Calculated properties

formula & space group & system & method & remark & result \\
\hline
an extra Ti atom in amorphous Ta39Al14N47 & - & relaxed from the largest voids, mean over sites & r²SCAN & this method missed its lab check; a learned potential made the glass; some hops end in hardly any well; single hops understate the barrier to diffusion & lowest hopping barrier (single jump) 1.53 eV; insertion energy at the transition state of the easiest hop, with respect to bulk Ti 1.48 eV \\
baddeleyite-type HfO2 & - & Os_Hf, charge -3, spin 1/2, about C1 symmetry, nucleus: Os with 4 O at 1.97 to 2.09 Å and 1 Hf at 2.62 Å, part of the defect and with the most spin & DD-PBE0 on HSE06 geometries & transition-metal guests' couplings missed their lab check; this charge is never the stable one; the orbital term is left out, and may be large; the isotropic part lacks core polarization & b(¹⁸⁹Os) (with A∥ = a + 2b) -75.3 MHz \\
the reaction SiH4* → SiH3* + H* on Si-terminated NiSi2(111) precovered with 1.7 PF3 per nm² & - & 1.15 nm² cell & rev-vdW-DF2 & this method missed its lab check on clean surfaces' barriers; an adsorbed state may be short-lived & reverse activation energy relative to the separately adsorbed products 1.53 eV \\
Co(acac)3 adsorbed on Co/Si-terminated CoSi2(110) & - & acac: acetylacetonate & rev-vdW-DF2 & this method missed its lab check on binding energies & ΔG of adsorption at 200 °C and a pressure of 10 Pa, harmonic adsorbate model -0.15 eV; ΔG of adsorption at 300 °C and a pressure of 10 Pa, harmonic adsorbate model 0.24 eV; ΔG of adsorption at 400 °C and a pressure of 10 Pa, harmonic adsorbate model 0.62 eV \\
amorphous In-Ga-Zn oxide (In:Ga:Zn = 1:3:2) & - & O atom (neighbours Zn at 1.83 Å (which has 4 O), Ga at 1.83 Å (4 O), Zn at 1.92 Å (4 O); 2.37 Å from the defect) at an O vacancy with one H 2.6 Å away (charge -1; as H on metal; the missing O was bonded to 1 Ga and 3 Zn; the metals nearest to the vacant site are Ga at 1.5 Å, Zn at 1.7 Å, Zn at 1.8 Å, Zn at 3.0 Å and Ga at 3.3 Å) & LAK on r²SCAN geometries & such values missed their lab check; a learned potential made the glass; metals trap two of the electrons, and in HSE06 such forms are almost never as stable as charge +1 & ¹⁷O quadrupole coupling C_Q (eQV_zz/h) 5.32 MHz; electric field gradient asymmetry parameter 0.53 \\
hydroxylated (111)-oriented slab of bixbyite In2O3 with 3.4 bridged OH groups per nm² & - & C atom (in C2F3O2; bonded to 3 F and C) of the adsorbed product of the step OH* + CF3COOH → O2CCF3* + H2O, surface coverage 0.56 nm⁻² & r²SCAN ΔSCF on r²SCAN+rVV10 geometries & its lab check passed, but had no case like this; the product may have lower forms & C 1s core ionization energy (relative to the vacuum level of the surface with no adsorbate, calibrated using one experimental peak) 296.97 eV \\
amorphous Si2N2O with 1.7 NH2, 3.4 OH and 3.4 NH per nm² & - & F atom (bonded to Hf; one of 2 alike) of intact adsorbed HfF4, coverage 0.85 per nm² & PBEsol ΔSCF on r²SCAN+rVV10 geometries & not checked against measurements; one small patch, and a learned potential made the glass; the surface is metastable, as it has a lower form & chemical shift ΔE_b of the fluorine 1s binding energy relative to fluorine bonded to hafnium in HfF4 vapour -3.12 eV \\
V2N & P-31m & bound F–vacancy pair, with the vacancy on the N site,, lowest-energy N site, F with 6 V neighbours, incl. vacancy formation energy, F from HF with H2 as by-product, μ(N) from elemental N & r²SCAN+rVV10 on rescaled r²SCAN geometries & not checked against measurements & solution energy without ZPE correction 4.81 eV; solution energy with zero-point vibrational energy (ZPVE) evaluated at the r2SCAN level 4.76 eV \\
H-terminated Si(110) (apart from the reaction site) & - & band of the antisymmetric Si-H stretch of SiH3 bonded to Ge (one mode per cell) at the reacting site after the step Si2H6(g) → SiH3* + SiH3* (at two bonded surface atoms (bare Si and bare Ge)), cell covering 1.3 square nanometres & rev-vdW-DF2 & the product may have lower forms & mean length of the bonds involved in the stretch 1.498 angstrom \\
low quartz (SiO2) & - & Na_i, charge +1, C1 but nearly C2 symmetry, atom: the defect's Na, with 6 O as neighbours & r²SCAN & - & on-site IFC along the stiffest principal axis (rest of the lattice fixed) 13.5 eV/Å²; on-site IFC (intermediate axis, other atoms fixed) 2.51 eV/Å²; smallest eigenvalue of the on-site force-constant matrix with all other atoms held fixed 1.91 eV/Å² \\
H interstitial in amorphous In-Si-Zn-O (In:Si:Zn = 3:1:2) & - & charge +1, hydroxyl O bonded to Zn at 2.06 Å and In at 2.20 and 2.26 Å, next O at 1.58 Å from H & r²SCAN & a learned potential made the glass; this method's wavenumbers just missed their lab check & harmonic wavenumber of the O–H stretching mode 2709 1/cm; oxygen–hydrogen bond length 1.016 angstrom; Bader charge on H 0.61 e \\
gas-phase dissociative electron attachment e⁻ + MnEt(CO)5 → Mn(CO)5⁻ + C2H5 & - & - & B2GP-PLYP-D3(BJ)//ωB97X-D3(BJ) & not checked against measurements; the double hybrid and the other functionals disagree & 0 K thermochemical limit for the reaction -2.13 eV \\
wurtzite AlN & P63mc & Sr on Al's site, net spin 2 μB at charge +1 and 1 μB at charge 0 & HSE & the carrier changes its orbital on the way; from an extrapolated curve; such barriers missed their lab check, and real ones can be far lower & E_b,p (classical, CC diagram, q = 0 before capture) 0.00 eV \\
Ru & P63/mmc & Cl-Cl pair (Cl off-centre on a vacant Ru site), 96-site supercell, 2.81 Å apart, on lattice sites 2.65 Å apart, sharing no host neighbours, each Cl beside 4 Ru & PBEsol on rescaled r²SCAN geometries & the same calculation in r2SCAN missed its lab check on indium's pairs in Cu and Ag; may include binding to the vacancy beside Cl & binding energy of the complex (positive if association is favoured) 1.091 eV \\
bare Mo(110) & - & band of the C-H stretch of CH bonded to two C and two Mo (mixed with the antisymmetric C-H stretch of CH3 bonded to C; one mode per cell) at the reacting site after the step Pt(MeCp)Me3 → Pt(MeCp)Me2* + Me*, 1.1 nm² cell & GGA-PBEsol & not checked against measurements; other bonds also changed, which the equation doesn't show; the product may have lower forms & absolute IR intensity A per cell (E-field perpendicular to the surface) 0.1 km/mol \\
amorphous In-Ga-Zn-O (In:Ga:Zn = 2:1:2) & - & O atom (of a hydroxyl; neighbours Zn at 2.06 Å (which has 4 O), In at 2.17 Å (6 O), In at 2.36 Å (4 O); H at 0.993 Å; 0.99 Å from the defect) at interstitial H (charge -1; as a hydroxyl; nearest metals In at 2.6 Å, Zn at 2.6 Å, Zn at 2.6 Å, In at 2.7 Å and In at 2.8 Å) & r²SCAN & not checked against measurements; a learned potential made the glass; it may ionize in a larger cell; metals trap two of the electrons, and in HSE06 such forms are almost never as stable as charge +1; without the cell's charged background, about 0.2 eV higher per unit of positive charge; with the core hole its sign may differ & O 1s binding energy shift in the initial-state approximation, relative to the O mean in the pristine film 0.48 eV; initial-state ΔBE(O 1s) vs. the same atom without the defect 0.05 eV \\
GeH2(OH)-SeGeH3 + H2O2 reaction in water (Ge–Se bond oxidation, cluster model of GeSe) & - & 1 M etchant, +3 explicit H2O, multi-step oxidation & r²SCAN-D4/SMD//B3LYP-D4 & this method missed its lab check; the change with temperature is unreliable; B3LYP-D4 and ωB97M-V disagree, so the saddle may be misplaced & base-10 logarithm of the per-bond Eyring rate in s⁻¹ at 80 °C and an etchant concentration of 1 mol L⁻¹ 0.8 \\
ordered AlSb0.125As0.875 & F-43m & Se_Sb, ordered alloy & r²SCAN with HSE06 band edges + a hydrogenic model with r²SCAN's band mass & this method missed its lab check & (+/0) thermodynamic transition level above the valence band edge 1.62 eV; (+/0) thermodynamic transition level below the conduction band edge 0.03 eV \\
polar o-phase (Pca21) Hf0.5Zr0.5O2 (001) layer between two grounded Si-terminated CoSi2 (001) contacts & - & 8 cation planes thick, ordered alloy, fluorite-type CoSi2 strained to fit the film, abrupt single-domain model, polarization counted from cubic fluorite, with 1/2 O added for each outermost cation at its top interface & LDA on r²SCAN+rVV10 geometries & not checked against measurements; the electrode is strained by up to 5.1%; such voltages were far off in lab checks, mostly with the wrong sign & built-in bias from the top-minus-bottom electron barrier difference at zero electric displacement 0.24 V \\
gas-phase ligand exchange between PtF6 and TiCl4 to form PtClF5 and TiCl3F & - & - & ωB97M-V//ωB97X-D3(BJ) & not checked against measurements; strong spin-orbit coupling is left out & heat of reaction ΔH at 298 K -106.5 kJ/mol; ΔG_rxn (100 °C, 1 bar) -117.6 kJ/mol; ΔG_rxn (200 °C, 1 bar) -120.7 kJ/mol; ΔG_rxn (300 °C, 1 bar) -123.9 kJ/mol; ΔG_rxn (400 °C, 1 bar) -127.0 kJ/mol \\
Y-doped ferroelectric orthorhombic HfO2 (Pca2_1) with 12.5% of the cations substituted, the dopants clustered on neighboring sites and charge-compensating vacancies on 3.12% of the O sites & - & unclamped Hf28Y4O62 supercell, homogeneous polarization inversion via centrosymmetric Pbcm, O shifting across the cation planes & r²SCAN+rVV10 & not checked against measurements & polarization reversal barrier 180.7 meV per formula unit; ΔE between final and initial polarization states, E_final − E_initial, with dopants kept on their original sites 13.4 meV per formula unit; switched charge density along c divided by two (P_s) 71.3 μC cm⁻² \\
slab of Ge(110) whose top-layer atoms are each capped with one H & - & etch step (*Ge)(*GeH)2GeH → the surface without it + GeH2(g) (GeH2 leaving, with its neighbour's H), computational cell spanning 1.36 nm² in the surface plane & HSE06-D3(BJ)//r²SCAN+rVV10 & its k-points omit Γ, so the gap may be too wide & theoretical electronic gap of the starting thin slab model, counting surface states 2.47 eV; vacuum-aligned HOMO level of the starting slab -5.13 eV; slab LUMO energy vs. vacuum before the reaction step -2.66 eV \\
H-covered Ge(110) surface, apart from the reacting sites & - & reaction F* + H* → HF(g) (recombinative desorption) at two bonded surface atoms (Ge-F and Sn-H), cell cross-section 1.36 nm² parallel to the surface & transition-state theory on RPBE//r²SCAN+rVV10 & r2SCAN+rVV10 missed its lab check on barriers & log10 k (k in s⁻¹) at 300 °C -2.4; log10 k (k in s⁻¹) at 400 °C -0.1; log10 k (k in s⁻¹) at 500 °C 1.6 \\
AuAl2 & Fm-3m & Re on Au's site, rich limits set by the pure elements or spontaneous vacancies, ignoring other compounds & optB86b-vdW on r²SCAN geometries & not checked against measurements & heat of solution of bulk rhenium at the Au-rich limit 1.92 eV; heat of solution of bulk rhenium at the Al-rich limit 0.60 eV \\
ABC-type thermal ALD of RuSi (A = RuCl4, B = SiHCl3, C = H2) on the Ru/Si termination of CsCl-type RuSi(110) & - & doses: 10 Pa for 2 s then 100 Pa for 10 s then 100 Pa for 10 s, with 5 s purges & a mean-field microkinetic model on r²SCAN+rVV10//rev-vdW-DF2 (worse than guessing on published processes) & this model missed its lab check; growth from the precursor alone may be false; some by-products' volatility is assumed; the precursor may be bound too weakly, as this method favours another spin; a dose's limit may be the assumed depth at some temperatures; near this end, the deposit may be partly another silicide or the metal & T_max of the ALD window (temperature scan from 50 to 400 °C) 275 °C \\
(0001) surface of β-Si3N4 with NH2 and NH coverages of 6.0 and 6.0 nm⁻² & - & surface N atom (bonded to H and Si, and to Si of the adsorbate; accepting an H bond from N, donating an H bond to N; level with the adsorbate-free surface's top heavy atom) beside the adsorbed product of the step N-SiH(NMe2)2* + H → N-SiH(NMe2)(NMeCH2)* + H2 (earlier: SiH(NMe2)3 binds at N-H and loses NMe2 as HNMe2), surface coverage 0.67 nm⁻² & HSE06 ΔSCF on r²SCAN+rVV10 geometries & its lab check passed, but had no case like this; the product may have lower forms & N 1s core ionization energy (relative to the vacuum level of the surface with no adsorbate, calibrated using one experimental peak) 401.28 eV; E_B(N 1s) − E_B(substrate N 1s) 0.84 eV \\
Ga replacing Si near the interface of Si3N4 on the polar GaN surfaces & - & 2.8 Å into the amorphous Si3N4 from interface 2, the N face, (000-1), of GaN against Si3N4, at a site bonded to 4 N & TASK & one site in one model; the glass itself may hold the carrier; the same calculation in HSE06 missed its lab check & 0/-1 trap level above the GaN valence band edge 0.51 eV \\
bilayer of SnSSe (S-Sn-Se from the bottom) in AbC BaC stacking & - & stacking listed bottom to top, anions in uppercase & rev-vdW-DF2 with spin-orbit coupling & not checked against measurements & zone-center VBM energy with the top-side vacuum level set to zero -5.871 eV; layer-projected weight of the valence band maximum (VBM) on layer 1 from the bottom 97 %; layer-projected weight of the valence band maximum (VBM) on layer 2 from the bottom 3 %; E_CBM(M) − E_vac (top side) -5.305 eV; share of the CBM partial charge density in layer 1 from the bottom 32 %; share of the CBM partial charge density in layer 2 from the bottom 68 % \\
initially bare rutile SnO2(110), after replacing 4.7 O per nm² by S & - & simulation cell with a 1.29 nm² cross-section parallel to the surface & r²SCAN+rVV10 & sensitive to the slab's thickness & E_v of the slab's upper half relative to E_vac -7.09 eV; lowest empty level of the top half of the slab, measured from vacuum -5.24 eV \\
In-Zn-O in the amorphous phase (In:Zn at. ratio 1:2) & - & O atom (bonded to 3 In and 1 Zn; 3.27 Å from the defect) at interstitial H (charge -1; as a hydroxyl; nearest metals Zn at 2.3 Å, Zn at 2.5 Å, In at 2.6 Å, In at 2.6 Å and In at 2.8 Å) & HSE06 on r²SCAN geometries & such values missed their lab check; a learned potential made the glass; it may ionize in a larger cell; metals trap two of the electrons, and in HSE06 such forms are almost never as stable as charge +1; includes a lasting rearrangement of the glass & ¹⁷O quadrupole coupling C_Q (eQV_zz/h) -0.75 MHz \\
AlSb & F-43m & Al knock-on, 4-fold coordinated by Sb, 144 atoms in the cell, 0 K, knock-on direction ≈3° from [110] and 38° from an outward bond vector, Al atom 4.4 Å ahead and 0.2 Å off that line & r²SCAN molecular dynamics & not checked against measurements; the damage lies in a narrow window, as a stronger kick left none; from the kinematics of one head-on collision with a free atom & minimum incident H ion energy to transfer the threshold displacement energy (any surviving defect) 82.1 eV; minimum incident He ion energy to transfer the threshold displacement energy (any surviving defect) 25.3 eV; minimum incident B ion energy to transfer the threshold displacement energy (any surviving defect) 14.0 eV; minimum incident F ion energy to transfer the threshold displacement energy (any surviving defect) 11.8 eV; minimum incident Ar ion energy to transfer the threshold displacement energy (any surviving defect) 11.8 eV; minimum incident As ion energy to transfer the threshold displacement energy (any surviving defect) 14.6 eV \\
CoAl & Pm-3m & under (123)[-1-11] shear, all other stress components relaxed & r²SCAN & - & elastic strain energy per atom at a shear strain of 1.4% 0.8 meV atom⁻¹; elastic strain energy per atom at a shear strain of 3.5% 4.9 meV atom⁻¹; elastic strain energy per atom at a shear strain of 7% 18.3 meV atom⁻¹; elastic strain energy per atom at a shear strain of 10.5% 38.3 meV atom⁻¹; elastic strain energy per atom at a shear strain of 14% 63.6 meV atom⁻¹; elastic strain energy per atom at a shear strain of 17.5% 92.8 meV atom⁻¹ \\